First-principles data

Task: estimate the HISS result for a sheet of orthorhombic palladium fluoride (PdF₄) (space group Cmce) (2 layers) (remark: doubtful).
Answer: theoretical lowest direct bandgap 1.789 eV

Q: What does DFT-r2SCAN give for rhombohedral Cs₅CuBi₂ intermetallic (space group R3̄m)?
A: The theoretical lowest direct bandgap is 1.227 eV.

Task: estimate the DFT-PBEsol result for a (001) film of GeO2 (about 10 Å thick, with Te for the outermost O).
Answer: theoretical lowest direct bandgap 1.286 eV

Q: What does DFT-HSE06 give for the (100) surface of SrCuTaS4 (space group P21/m) (11.1 Å film)?
A: The theoretical lowest direct bandgap is 0.495 eV.